Simulation summary

* Al7TaSi16O42(O2)3 in P1, no spin: r2SCAN+rVV10 average volume per atom 12.0 Å³ per atom
* In2PdLi in Fm-3m, #225: r2SCAN average volume per atom 17.6 Å³ per atom
* Ra3Sn2S7 in P21/c: r2SCAN+rVV10 formation energy per atom -1.51 eV/atom
* MoSc in P4/nmm, #129: r2SCAN shear modulus 55 GPa, Young's modulus 139 GPa